compound & symmetry & case & functional & remark & E$_{f}$ [eV/atom] & lab value \\
\hline
La3ScO6 & R3 & - & LDA & doubtful: it includes the strain energy of another functional's geometry & -3.72 & - \\
Co9 Ir1 Rh2 & P$\bar{6}$2m & - & PET-OMat-S (machine-learned potential) & - & 0.04 & - \\
Mo1 Se1 Te1 & Pm & - & PET-OMAD-S+D3(BJ) (machine-learned potential) & - & -0.46 & - \\
ordered Mg$_{0.5}$Zn$_{0.5}$Se$_{0.25}$Te$_{0.75}$ & Pm & - & PBEsol & - & -0.63 & - \\
Cd3ZnS4 & P-43m & - & PET-MAD-S 1.6+D3(BJ) (machine-learned potential) & - & -0.90 & - \\
Nb6 Pb1 Si1 & Pm$\bar{3}$ & - & LDA & - & -0.15 & - \\
zirconium silicon sulfide (ZrSiS) & P4/nmm & - & TPSS & doubtful: it includes the strain energy of another functional's geometry & -1.31 & - \\
Bi1 Ge2 Sb1 Se3 Te2 & Cm & - & PBEsol & - & -0.18 & - \\
S6 Ta2 W1 & Cm & - & MS2 & doubtful: it includes the strain energy of another functional's geometry & -1.00 & - \\
Ge3 S1 Se1 Te1 & P3m1 & - & r²SCAN+rVV10 & doubtful: it includes the strain energy of another functional's geometry & -0.14 & - \\
ordered Hf$_{0.5}$Ti$_{0.5}$C & Pmmn & - & PET-OMAD-S (machine-learned potential) & - & -0.92 & - \\
Fe2PtNi9 & P4/mmm & - & PBE & - & -0.09 & - \\
ordered Ga$_{0.75}$Al$_{0.25}$P$_{0.5}$As$_{0.5}$ & R3m & - & LDA & doubtful: it includes the strain energy of another functional's geometry & -0.41 & - \\
hexagonal YH$_{3}$O$_{3}$ & - & - & SevenNet-l3i5+D3(BJ) (machine-learned potential) & - & -2.00 & formation enthalpy -1413 kJ/mol, or -2.092 eV/atom (298 K) \\
ordered InTe$_{0.5}$Se$_{0.5}$ & Pmn2$_{1}$ & 2D sheet, 1L & LDA & doubtful: it includes the strain energy of another functional's geometry & -0.36 & - \\
C1 K4 Se1 Zn1 & R3m & - & PBEsol & doubtful: it includes the strain energy of another functional's geometry & -0.01 & - \\